r2SCAN+rVV10 and r2SCAN run on HfGeS4 [Cmc21] finished: stiffness coefficient c44 = 16.1 GPa, stiffness coefficient c55 = 32.8 GPa, stiffness coefficient c66 = 17.6 GPa
r²SCAN run on Zn4P6N12S [I-43m] finished: stiffness coefficient c11 = 256 GPa, stiffness coefficient c12 = 121 GPa, stiffness coefficient c44 = 103 GPa
r2SCAN+U and HSE06 run on FeGa2(PO4)3 [C2] finished: stiffness coefficient c46 = -5.3 GPa
r²SCAN run on LiZn(CO3)(OH) [Pmn21] finished: stiffness coefficient c11 = 78.8 GPa, stiffness coefficient c12 = 29.8 GPa, stiffness coefficient c13 = 35.8 GPa, stiffness coefficient c22 = 134 GPa, stiffness coefficient c23 = 55.9 GPa, stiffness coefficient c33 = 120 GPa
r²SCAN run on SrAlSiH [P3m1] finished: stiffness coefficient c11 = 150 GPa, stiffness coefficient c12 = 39.7 GPa, stiffness coefficient c13 = 22.4 GPa, stiffness coefficient c33 = 71.9 GPa, stiffness coefficient c44 = 42.7 GPa, stiffness coefficient c14 = -15.2 GPa
r2SCAN+U and HSE06 run on corkite (PbFe3(PO4)(SO4)(OH)6) finished: stiffness coefficient c11 = 149 GPa, stiffness coefficient c12 = 43.5 GPa, stiffness coefficient c13 = 41.5 GPa, stiffness coefficient c33 = 107 GPa, stiffness coefficient c44 = 44.2 GPa, stiffness coefficient c14 = -1.4 GPa
r²SCAN run on Ca4Hf4O11 [Pm] finished: stiffness coefficient c11 = 264 GPa, stiffness coefficient c12 = 76.9 GPa, stiffness coefficient c13 = 114 GPa, stiffness coefficient c22 = 232 GPa, stiffness coefficient c23 = 80.0 GPa, stiffness coefficient c33 = 314 GPa
r2SCAN+U and HSE06 run on chromium titanium tungsten oxide (CrTiWO6) [P42nm] finished: stiffness coefficient c11 = 318 GPa, stiffness coefficient c12 = 213 GPa, stiffness coefficient c13 = 175 GPa, stiffness coefficient c33 = 433 GPa, stiffness coefficient c44 = 128 GPa, stiffness coefficient c66 = 230 GPa